Crystal	Space group	System	Theory	Result	expt.
rock-salt LuSe	Fm-3m	-	PBEsol	lattice constant a 5.548 Å; density 9.876 g/cm³; mean distance to the nearest neighbour 2.774 Å	a = 5.572 Å (NaCl type, 298 K)
Ge2SiN4	P21/m	-1.5% biaxial strain in the (001) plane	PBE	lattice constant a 7.819 Å; lattice constant b 2.999 Å; lattice constant c 8.006 Å; density 4.635 g/cm³; mean distance to the nearest neighbour 1.778 Å; shortest distance from Ge to its first shell of neighbours 1.825 Å	-